DFT results

crystal	symmetry	case	method	result
XeF₄	I4/m	at 4 GPa	PET-OMAD-S+D3(BJ) (machine-learned potential)	lowest optical phonon at the zone centre (negative if imaginary) 187.4 cm⁻¹
ordered CaInAs₀.₂₅P₀.₇₅	Pm	-	DFT-PBEsol	volume 25 Å³/atom
TaPd2In	P4/mmm	on the lattice of ZrPd2In	HSE12s	density of states within about 0.2 eV of the Fermi level 0.431 states/eV per atom; mean Fermi velocity 5.115 10⁵ m/s
Pd₂NiFe₉Mn₃	Cm	on the lattice of Mn3Fe9Co2Ni	DFT-HSE06	density of states within about 0.4 eV of the Fermi level 0.402 states/eV per atom; spin polarisation near the Fermi level -52.49 %; largest spin moment on one atom 3.449 μB
Ga₂InBP₄	Imm2	-	DFT-r2SCAN	formation energy -0.2 eV/atom
Pt₂BaP	I4₁/amd	+1.5% biaxial strain in the (110) plane	DFT-HSE06	computed band gap 0.0 eV
Pd₃Ni₃Co₂	P2/m	-2% uniaxial strain along [010]	DFT-PBEsol	longest distance from Ni to its first shell of neighbours 2.743 Å; mean transverse strain 0.624 %
Ni₆FeW	P4/mmm	at 7.5 GPa	PET-OMat-S (machine-learned potential)	volume 11 Å³/atom